Computed values

## ZnHg₄S₅ (R3m, rhombohedral)
HISS results
calculated smallest direct gap: 1.095 eV

## Sr6Te4SSe (C2/m)
r2SCAN results
mh* (harmonic average over directions): 0.424 m_e
maximum zone-centre vibrational frequency of the computational cell: 178.1 cm-1
energy of mixing ΔE_mix (reference states: Sr₆S₅Se and Sr₆Te₅Se, both in space group C2/m): 24.43 meV/atom

## GaBNSb (P3m1), +2.4% biaxial strain in the (0001) plane
PBEsol results
average band velocity magnitude at EF: 3.859 10⁵ m/s

## BaSnF6 (Cmme)
HSE06 results
ΔHf: -3.13 eV atom⁻¹

## Mg₂BaP₂O₈ (R3̄, rhombohedral)
PBEsol results
bulk elastic modulus: 73 GPa

## silver lanthanum tungstate (LaAgW₂O₈) (I4̄, tetragonal)
PET-OMAD-S (machine-learned potential) results
elastic constant C44: 16.36 GPa
maximum zone-centre vibrational frequency of the computational cell: 892.1 cm-1
ν (Hill average): 0.402
vL (polycrystal): 3.758 km/s
polycrystalline transverse sound velocity: 1.521 km/s
ΘD (elastic): 212.8 K

## ScLiSTe (P3m1, trigonal), on the lattice of LiLuSTe
HISS results
remark: without LO-TO splitting
maximum zone-center phonon frequency (no LO-TO splitting): 358 cm-1

## Li₂KBP₂ (I4/mmm, tetragonal)
r2SCAN results
mh* (harmonic average over directions): 0.508 m_e

## CsCl-type InLa (Pm3̄m, cubic)
HSE06 results
density of states within about 0.2 eV of the Fermi energy: 0.354 states/eV per atom
average band velocity magnitude at EF: 4.543 10⁵ m/s

## GaRh₂Mn (Fm3̄m, cubic), +0.75% uniaxial strain along [001]
LDA+SOC results
density of states within about 0.2 eV of the Fermi energy: 0.619 states/eV per atom
highest spin moment of any atom: 3.288 μB
maximum absolute local orbital moment: 0.037 μB

## rock-salt YN (Fm-3m)
MVS results
calculated band gap Eg: 0.70 eV
measured: band gap 1.5 eV

## Al₄Ga₃InSr₂Ba₂ (I4mm, tetragonal)
SG4 results
ΔHf: -0.38 eV atom⁻¹

## Na₂KCsTe₂ (P4mm, tetragonal), -1.2% biaxial strain in the (110) plane
PET-OMat-S (machine-learned potential) results
remark: without LO-TO splitting
maximum zone-center phonon frequency (no LO-TO splitting): 173 cm-1

## CsRb3TlBr5 (P1)
r2SCAN results
remark: doubtful
conduction-band effective mass: 0.67 m_e

## Cu3AsS4 (P-43m)
LAK results
density of states within about 0.2 eV of the Fermi energy: 0.258 states/eV per atom

## WTe2O8 (P-3m1)
HSE06 results
remark: doubtful: it includes the strain energy of another functional's geometry
ΔHf: -0.87 eV atom⁻¹

## Ni₂ZrMg (Immm, orthorhombic)
PET-OMat-S (machine-learned potential) results
cell volume per atom: 15.2 Å3/atom

## InKCl₃ (R3, rhombohedral), +1% biaxial strain in the (0001) plane, other dimensions held
PBEsol results
calculated smallest direct gap: 2.341 eV

## Pb₅SSe₄ (I4/mmm, tetragonal)
HSE06 results
calculated smallest direct gap: 0.751 eV

## Lu₂Ba₃S₆ (I4/mmm, tetragonal)
r2SCAN results
lattice constant a: 5.076 Å
unit-cell edge length c: 25.06 Å
D_calc: 4.908 g/cc
⟨dNN⟩: 2.698 Å

## WMoV₃ (Cmcm, orthorhombic)
PBEsol results
calculated band gap Eg: 0.00 eV

## rock-salt strontia (Fm3̄m, cubic)
PBEsol results
average lattice thermal conductivity at room temperature: 11.97 W/m-K
isotopically pure lattice thermal conductivity κ_pure at room temperature, averaged over x, y and z: 12.01 W/m-K
measured: thermal conductivity 0.12 W/(cm K) (rocksalt, 298 K)

## Tl₂MgSiS₄ (I4̄2m, tetragonal)
GLLB-SC results
mh* (harmonic average over directions): 0.818 m_e

## aluminum diboride (AlB₂) (P6/mmm, hexagonal), +1% uniaxial strain along [0001], other dimensions held
LDA results
density of states within about 0.2 eV of the Fermi energy: 0.124 states/eV per atom
energy relative to the unstrained structure: 1.292 meV/atom
uniaxial normal stress (compression negative): 4.733 GPa

## SnSi₃ (P3̄m1, trigonal), at 3 GPa
r2SCAN results
ΔV/V0: -3.549 %

## VAg₃Te₄ (P4̄3m, cubic), +1% biaxial strain in the (110) plane
PBEsol results
remark: without LO-TO splitting
maximum zone-center phonon frequency (no LO-TO splitting): 258 cm-1

## Al₃Ga₅TeSe₇ (P3m1, trigonal), -2.25% biaxial strain in the (0001) plane
HISS+SOC results
calculated smallest direct gap: 1.389 eV

## PbGe2S2Se (Cmc21), on the lattice of PbSn2S2Se
HSE06 results
remark: without LO-TO splitting
maximum zone-center phonon frequency (no LO-TO splitting): 323 cm-1

## Rb2KTcO4 (I-4), at 7.5 GPa
PBEsol results
remark: doubtful
average electronic part of the relative permittivity: 3.745
directionally averaged long-wavelength refractive index: 1.935

## InBiSb₂S₆ (R3m, rhombohedral)
HSE06+D3(BJ) results
remark: without LO-TO splitting
maximum zone-center phonon frequency (no LO-TO splitting): 302 cm-1

## ZnNi₂Sb (Fm3̄m, cubic)
HSE06 results
bulk elastic modulus: 135 GPa

## WInAlO₆ (P312, trigonal)
LAK results
mh* (harmonic average over directions): 0.964 m_e
energy of mixing ΔE_mix (reference states: Al₂WO₆ and In₂WO₆, both in space group P3̄1m): 45.62 meV/atom